Calculated properties

| Crystal | Symmetry | Functional | Remark | Result |
|---|---|---|---|---|
| Ta3AsS3 | P63/m, #176 | DFT-r2SCAN | metallic, and in good metals electrons carry most of the heat | bulk-to-shear modulus ratio 1.84; longitudinal wave speed c_L 4.61 km/s; transverse speed of sound 2.59 km/s; v_m 2.88 km/s; θ_D 316 K; κ_ph,min 0.74 W/m-K |
| Fe2Pt9Ag | P4/mmm, #123 | DFT-r2SCAN | - | ΔE_f -0.21 eV/atom |
| Mn2NiGa martensite | I-4m2, #119 | DFT-r2SCAN | - | V/N 12.8 A^3/atom |
| SrMg6In6 | Immm, #71 | DFT-r2SCAN | - | wavelength of the reflectance dip 740 nm; R_min at the reflectivity dip 71 % |